Q: What does r2SCAN give for amorphous molybdenum-titanium-tantalum (72 at.% Mo, 16 at.% Ti and 12 at.% Ta) (remark: a learned potential made the glass; some cells are partly ordered)?
A: The harmonic heat capacity (500 K) is 0.248 J/(g K) and the harmonic heat capacity (600 K) is 0.250 J/(g K).

Task: estimate the r2SCAN result for amorphous W64Si36 (remark: a learned potential made the glass).
Answer: harmonic heat capacity (100 K) 0.109 J/(g K), harmonic heat capacity (150 K) 0.140 J/(g K), harmonic heat capacity (200 K) 0.158 J/(g K), harmonic heat capacity (250 K) 0.169 J/(g K), harmonic heat capacity (300 K) 0.176 J/(g K) and harmonic heat capacity (400 K) 0.184 J/(g K)

Task: estimate the r2SCAN result for amorphous iron-cobalt-zirconium (54 at.% Fe, 34 at.% Co and 12 at.% Zr) (remark: a learned potential made the glass; some cells are partly ordered).
Answer: harmonic heat capacity (500 K) 0.397 J/(g K) and harmonic heat capacity (600 K) 0.400 J/(g K)

Task: estimate the r²SCAN+rVV10 result for amorphous Ga29As21Ge11Se39 (remark: a learned potential made the glass).
Answer: harmonic heat capacity (500 K) 0.327 J/(g K) and harmonic heat capacity (600 K) 0.329 J/(g K)

Task: estimate the r²SCAN+rVV10 result for amorphous Hf40Ta35Ba25 oxide (remark: a learned potential made the glass).
Answer: harmonic heat capacity (100 K) 0.134 J/(g K), harmonic heat capacity (150 K) 0.187 J/(g K), harmonic heat capacity (200 K) 0.228 J/(g K), harmonic heat capacity (250 K) 0.258 J/(g K), harmonic heat capacity (300 K) 0.281 J/(g K) and harmonic heat capacity (400 K) 0.310 J/(g K)

Q: What does r²SCAN+rVV10 give for non-crystalline antimony-tellurium-selenium (22 at.% Sb, 40 at.% Te and 38 at.% Se) (remark: a learned potential made the glass)?
A: The harmonic heat capacity (500 K) is 0.229 J/(g K) and the harmonic heat capacity (600 K) is 0.230 J/(g K).

Q: What does r2SCAN give for amorphous nickel-tantalum-boron (65 at.% Ni, 30 at.% Ta and 5 at.% B) (remark: a learned potential made the glass; some cells are partly ordered)?
A: The harmonic heat capacity (500 K) is 0.260 J/(g K) and the harmonic heat capacity (600 K) is 0.262 J/(g K).

Task: estimate the r²SCAN+rVV10 result for non-crystalline germanium-arsenic-tellurium-sulfur (15 at.% Ge, 29 at.% As, 10 at.% Te and 46 at.% S) (remark: a learned potential made the glass).
Answer: harmonic heat capacity (500 K) 0.400 J/(g K) and harmonic heat capacity (600 K) 0.404 J/(g K)

Task: estimate the r²SCAN+rVV10 result for non-crystalline tin-arsenic-antimony-tellurium (15 at.% Sn, 22 at.% As, 27 at.% Sb and 36 at.% Te) (remark: a learned potential made the glass).
Answer: harmonic heat capacity (100 K) 0.180 J/(g K), harmonic heat capacity (150 K) 0.200 J/(g K), harmonic heat capacity (200 K) 0.208 J/(g K), harmonic heat capacity (250 K) 0.213 J/(g K), harmonic heat capacity (300 K) 0.215 J/(g K) and harmonic heat capacity (400 K) 0.217 J/(g K)

Q: What does r²SCAN+rVV10 give for non-crystalline Si25.8Ba6Ge3.5O64.7 (remark: a learned potential made the glass)?
A: The harmonic heat capacity (500 K) is 0.711 J/(g K) and the harmonic heat capacity (600 K) is 0.752 J/(g K).

Q: What does r²SCAN+rVV10 give for non-crystalline Ti21.7Bi13.9O64.3 (remark: a learned potential made the glass)?
A: The harmonic heat capacity (100 K) is 0.169 J/(g K), the harmonic heat capacity (150 K) is 0.249 J/(g K), the harmonic heat capacity (200 K) is 0.310 J/(g K), the harmonic heat capacity (250 K) is 0.354 J/(g K), the harmonic heat capacity (300 K) is 0.387 J/(g K) and the harmonic heat capacity (400 K) is 0.428 J/(g K).

Task: estimate the r²SCAN+rVV10 result for amorphous In45Ga28Ge27 oxide (remark: a learned potential made the glass).
Answer: harmonic heat capacity (500 K) 0.499 J/(g K) and harmonic heat capacity (600 K) 0.516 J/(g K)